(001) monoclinic Ni3Si4 surface (space group C2/m), 4.5 Å thick film
functional: DFT-PBEsol
D(E) averaged from about 0.2 eV below to about 0.2 eV above E_F: 0.622 states/eV per atom

rhombohedral Zr2ZnGa3 (space group R-3m), Ti_Zr, 1 of 8 replaced
functional: r2SCAN+SOC
D(E) averaged from about 0.4 eV below to about 0.4 eV above E_F: 0.450 states/eV per atom